First-principles data

[scalar-relativistic r²SCAN] an isolated pair of neutral C and P atoms, lowest electronic state found, spin-unrestricted: expectation value of S² at a separation of 0.07 Å = 3.75, expectation value of S² at a separation of 0.1 Å = 3.75, expectation value of S² at a separation of 0.125 Å = 0.75, expectation value of S² at a separation of 0.15 Å = 0.75, expectation value of S² at a separation of 0.2 Å = 0.75, expectation value of S² at a separation of 0.25 Å = 0.75
[scalar-relativistic r²SCAN] an isolated pair of neutral Kr and Te atoms, lowest electronic state found, spin-unrestricted: expectation value of S² at a separation of 3.5 Å = 2.01, expectation value of S² at a separation of 3.75 Å = 2.01